We ran LDA on barium manganese nitride (BaMn₂N₃) (Cmcm) and found that its calculated electronic band gap is 0.0 eV.
We ran SCAN on Ba3TaTi2O9 (P-3m1) (remark: doubtful: it includes the strain energy of another functional's geometry) and found that its heat of formation is -3.4 eV/atom.
We ran PET-OMat-S (machine-learned potential) on AuHf₄GeC₂ (P-6m2) (under biaxial strain of +3% in the (0001) plane, other dimensions fixed) and found that its E(ε) − E(0) is 29.61 meV per atom and its ⟨σ_∥⟩ (tension positive) is 9.119 GPa.
When lanthanum stannate pyrochlore (-3% strain applied along the [001] axis) is calculated with r2SCAN, the electron effective mass is 0.36 m_0.
When intermetallic Mo₃Co₄Sn₂ (P-3m1) is calculated with HSE06, the atomic volume is 15 Å3/atom.
We ran optB88-vdW on ordered Ti₀.₈Zr₀.₂Se₂ (P-3m1) and found that its density of states within about 0.4 eV of the Fermi energy is 0.365 states/eV per atom.
When Ag2GeTe3 (Cmc21) (-3% biaxial strain in the (100) plane) is calculated with HSE06, the largest Te–ligand distance in the first coordination shell is 2.807 Å and the strain perpendicular to the (100) plane is 3.084 %.
We ran PBEsol on barium strontium titanium oxide (Ba₂SrTi₃O₉) (Cm) (shear strain of +1.5% between the [001] and [100] directions) and found that its E(ε) − E(0) is 0.976 meV per atom and its shear stress component is 1.683 GPa.